First-principles data

[HISS+SOC] Hf2ZrTaS8 (C2/m), sheet, 1 layer: computed band gap = 0.0 eV
[DFT (r2SCAN)] MgIr2Zn6 (R-3m), (11-20) face, 3.6 Å film: mean distance to the nearest neighbour = 2.520 Å, distance between the film's outermost nuclei = 2.530 Å, shortest distance between two atoms = 2.501 Å